{"formula": "Rb2Na2TeS", "sg": "P4mm, #99", "xc": "r2SCAN+rVV10", "atomic volume [Å^3/atom]": 31.8}
{"formula": "Cs3H2Br", "sg": "P-3m1", "xc": "r2SCAN+rVV10", "atomic volume [Å^3/atom]": 36.2}